First-principles data

compound & space group & system & functional & remark & result \\
\hline
CuGePS & R3m & - & HISS & without LO-TO splitting & highest phonon wavenumber at q = 0 (without LO–TO splitting) 445 cm-1 \\
Ga3AgAs2Se2 & P-4m2 & under biaxial strain of +2.4% in the (110) plane & DFT (r2SCAN) & without LO-TO splitting & highest phonon wavenumber at q = 0 (without LO–TO splitting) 274 cm-1 \\
Zr2SnBaO6 & Imm2 & - & HLE16 & - & ⟨ε∞⟩ 4.750; n∞ (orientational average) 2.179 \\
Al2RhCu & P4/mmm & - & DFT (LDA) & doubtful: the cell and its end members may not have kept one structure & ΔE_mix vs. Pm-3m RhAl and Pm-3m CuAl -23.60 meV per atom \\
Li3Te2 & P-3m1 & - & DFT-PBEsol & - & volume per atom 23 Å³ per atom \\
SnNbS2Se2 & P-6m2 & - & HSE06+D3(BJ) & - & volume per atom 21 Å³ per atom \\
HfSi2GeO8 & Cmm2 & - & DFT (LDA) & - & ⟨ε∞⟩ 4.154; n∞ (orientational average) 2.038 \\
Cd5ZnTe6 & R3 & - & DFT-PBEsol & - & volume per atom 33 Å³ per atom \\
HfSn2GeO8 & Cmm2 & - & DFT (r2SCAN) & - & directionally averaged hole effective mass (harmonic mean) 1.605 m0; isotropic shear modulus μ (Hill approximation) 108.9 GPa; E_VRH 280.8 GPa; Poisson's ratio νH in the Hill approximation 0.289; polycrystalline longitudinal sound velocity 7.036 km/s \\
Ta2NbCN2 & Cm & - & SG4 & - & formation energy per atom -1.0 eV atom⁻¹ \\
C15 TiCo2 & Fd-3m & - & PBEsol+DMFT & - & largest persistent d-electron local moment in the paramagnet 0.223 μ_B; instantaneous d-shell moment (maximum over sites) 1.634 μ_B; effective mass enhancement 1.397 \\
TlNb8 & Fmmm & in the Nb8Al lattice & mBEEF & - & DOS within ~0.2 eV of EF 0.859 states/eV per atom \\